Computed values

At the r²SCAN level, Sr2CaPt2 (Immm) shows an EFG tensor eigenvalue V_zz for Pt of -17.1 ×10²¹ V/m² and an electric field gradient asymmetry η at the platinum nucleus of 0.92. At the r²SCAN level, NaPr(SeO4)2 (P-1) (evaluated at temperature T = 300 K) shows a percent of heat-carrying phonon scattering due to four-phonon processes of 16. At the r²SCAN level, Ni2AuGe4 (R-3m) shows an EFG tensor eigenvalue V_zz for Au of -24.7 ×10²¹ V/m², an electric field gradient asymmetry η at the gold nucleus of 0.00, a modulus of the gold nuclear quadrupole coupling e²Qq/h of 327 MHz and a highest Au NQR frequency of 163 MHz. According to r2SCAN with spin–orbit coupling, Fe2Ir9Cu (P4/mmm) has an orbital moment μ_L of Fe for spins parallel to the c axis of 0.090 μB and a local orbital moment on Fe for spin quantisation along the a axis of 0.072 μB. At the r2SCAN+rVV10 level, GeAsS (Pnna) shows a square root of the per-axis mean-square displacement (MSD) of Ge at 298 K of 0.107 Å, a square root of the per-axis mean-square displacement (MSD) of As at 298 K of 0.109 Å and a square root of the per-axis mean-square displacement (MSD) of S at 298 K of 0.131 Å. At the r²SCAN level, Au-197 Moessbauer spectrometry of YbAuIn2 (Cmcm) shows a Mössbauer quadrupole splitting of gold of 0.72 mm/s, an EFG tensor eigenvalue V_zz for Au of 6.68 ×10²¹ V/m² and an electric field gradient asymmetry η at the gold nucleus of 0.35. According to r²SCAN, YSbO4 (P-1) has a hole–LO-phonon Fröhlich coupling α_h of 8.61. At the r2SCAN with spin–orbit coupling level, VCo2Ni8 (C2/m) shows an orbital moment of V with magnetisation in the [0.38 0 1] direction of -0.005 μB, an orbital moment of Co with magnetisation in the [0.38 0 1] direction of 0.086 μB, an orbital moment of V with magnetisation in the [−0.55 0 1] direction of -0.011 μB and an orbital moment of Co with magnetisation in the [−0.55 0 1] direction of 0.083 μB. According to r2SCAN with hybrid band edges, the TixSi1−xO2 (x = 0.8)/4H-SiC heterojunction (remark: a learned potential made the glass; this method failed a lab check: barrier for electrons) has a conduction band discontinuity (barrier for electrons) of 0.201 eV. At the r2SCAN with spin–orbit coupling level, MgMnAlS4 (Imma) shows a magneto-crystalline anisotropy energy density K_MCA of 0.066 MJ/m³, a MAE of 0.055 meV per magnetic atom, an anisotropy field of 0.48 T, a magnetic hardness parameter of 0.83 and a theoretical maximum energy product of 24 kJ/m³. According to r2SCAN+rVV10, Hg4BeSe5 (I-4) has an EFG tensor eigenvalue V_zz for Hg of 7.80 ×10²¹ V/m², an electric field gradient asymmetry η at the mercury nucleus of 0.48, a modulus of the mercury nuclear quadrupole coupling e²Qq/h of 73.0 MHz, a highest Hg NQR frequency of 37.9 MHz and an EFG tensor eigenvalue V_zz for Be of 0.017 ×10²¹ V/m². At the r²SCAN level, strontium sulphate (P21/c) (evaluated at temperature T = 600 K) shows a phonon frequency below which 90% of the heat is carried for a grain size of 100 nm of 485 cm-1. According to r2SCAN with HSE06 band edges, interstitial O in Bi7Ta3O18 (P1) (remark: further charges may be stable) has a zero-phonon line (ZPL) for electron capture at q = -1 of 2.78 eV, an E_rel (e⁻ capture at q = -1) of 1.24 eV, an average vibrational quantum for electron capture by a centre of charge -1 of 54 meV, a lower bound on the Huang–Rhys factor S for electron capture in charge state -1 of 23.0, a classical energy barrier to non-radiative electron capture by the defect in charge state -1 of 0.48 eV and a PL peak position for radiative electron capture by the -1 charge state of 1.54 eV. According to HSE06 with spin–orbit coupling, conduction-band electrons in Bi4Te3Se3 (R3m) has a (PF/τ)_max (300 K) of 2.2 ×10¹⁰ W/(m K² s), a (PF/τ)_max (600 K) of 5.5 ×10¹⁰ W/(m K² s) and a (PF/τ)_max (900 K) of 12 ×10¹⁰ W/(m K² s). At the r²SCAN level, Ir-193 Moessbauer spectrometry of BaIrSn3 (I4mm) shows a Mössbauer quadrupole splitting of iridium of -0.10 mm/s, an EFG tensor eigenvalue V_zz for Ir of -0.63 ×10²¹ V/m² and an electric field gradient asymmetry η at the iridium nucleus of 0.00. At the r²SCAN level, Ir-193 Moessbauer spectrometry of Mg4IrPdIn2 (P-6m2) shows a Mössbauer quadrupole splitting of iridium of -0.35 mm/s, an EFG tensor eigenvalue V_zz for Ir of -2.30 ×10²¹ V/m² and an electric field gradient asymmetry η at the iridium nucleus of 0.00. At the r2SCAN with spin–orbit coupling level, Ba4BiSbO (I4mm) (remark: The undoped crystal's own electrons and holes change the coefficient by 10 μV/K or more up to 10¹⁹ per cm³ at 900 K, and the second set's often at heavier doping and lower temperature too. Those values hang on the gap, and on giving electrons and holes the same relaxation time. r2SCAN usually makes a gap too narrow. HSE06 gives these bands a gap of 0.70 eV) shows an intrinsic Seebeck coefficient along the a axis at 600 K of -2 μV K⁻¹. At the r²SCAN level, BaLa2 (I4/mmm) shows a cohesive energy per atom of 3.22 eV atom⁻¹, a density of states at the Fermi energy of 1.12 per eV per atom, a γ_bare of 7.92 mJ/(mol K²) and a D_calc of 5.02 g/cm3. At the r²SCAN level, SrAuSi2 (P21/m) shows a modulus of the gold nuclear quadrupole coupling e²Qq/h of 210 MHz and a highest Au NQR frequency of 114 MHz. According to r2SCAN+rVV10 shifted to the HSE06 gap, C16H4N2S2F6 (P-1) has an Abbe value of 4.7. According to HSE06 with spin–orbit coupling, conduction-band electrons in Sr2Al6O11 (Pnnm) has a Seebeck coefficient (1e+18 cm⁻³ doping, 600 K) of -476 μV K⁻¹, a Seebeck coefficient (1e+19 cm⁻³ doping, 600 K) of -281 μV K⁻¹ and a Seebeck coefficient (1e+20 cm⁻³ doping, 600 K) of -110 μV K⁻¹. According to HSE06 with spin–orbit coupling, conduction-band electrons in Ba3Sc2O5F2 (I4/mmm) has a (PF/τ)_max (300 K) of 9.4 ×10¹⁰ W/(m K² s), a (PF/τ)_max (600 K) of 25 ×10¹⁰ W/(m K² s) and a (PF/τ)_max (900 K) of 42 ×10¹⁰ W/(m K² s). According to r2SCAN with HSE06 band edges, Ti-site Al in TiGe2O6 (C2/c) (growth conditions most conducive to defect formation) has a formation energy (charge 0, Fermi level at VBM) of 1.94 eV. At the r²SCAN level, the 193Ir Mössbauer spectrum of YV2Ir2 (I4/mmm) shows a Mössbauer quadrupole splitting of iridium of -2.95 mm/s, an EFG tensor eigenvalue V_zz for Ir of -19.1 ×10²¹ V/m² and an electric field gradient asymmetry η at the iridium nucleus of 0.00. At the r2SCAN shifted to the HSE06 gap level, Sr5TaN4F2 (Amm2) shows a n_a(589 nm) of 1.57, a real part of the refractive index for E ∥ b at 589 nm of 2.14 and a refractive index at 589 nm for light polarized along c of 2.24. According to r²SCAN, Li2Hg2IrO6 (C2/m) has a magnitude of the Ir spin magnetic moment with spin-orbit coupling of 0.16 μB and a total spin magnetization with SOC of 0.49 μB per formula unit. According to r²SCAN, Au-197 Moessbauer spectrometry of CuAuSe4 (P21/m) has a Mössbauer quadrupole splitting of gold of 2.46 mm/s, an EFG tensor eigenvalue V_zz for Au of 23.1 ×10²¹ V/m² and an electric field gradient asymmetry η at the gold nucleus of 0.12. At the r²SCAN level, La2IrPd (Amm2) shows an EFG tensor eigenvalue V_zz for Ir of 8.95 ×10²¹ V/m², an electric field gradient asymmetry η at the iridium nucleus of 0.53, a modulus of the iridium nuclear quadrupole coupling e²Qq/h of 177 MHz and a highest Ir NQR frequency of 92.4 MHz. According to HSE06, an Al monovacancy in rhombohedral lanthanum aluminum oxide has a (0/-3) CTL above the VBM of 1.10 eV and a (0/-3) CTL below the CBM of 4.36 eV. According to r²SCAN, Nb2Mn3Fe (P63/mmc) has a hull distance of 34 meV atom⁻¹. At the r2SCAN+rVV10 level, Ba3Sr2Sb3 (P63/mcm) shows a formation energy from the elements of -1.24 eV atom⁻¹. According to r2SCAN with spin–orbit coupling, NaCrTiS4 (Cm) has a magneto-crystalline anisotropy energy density K_MCA of 0.0056 MJ/m³ and a MAE of 0.0050 meV per magnetic atom.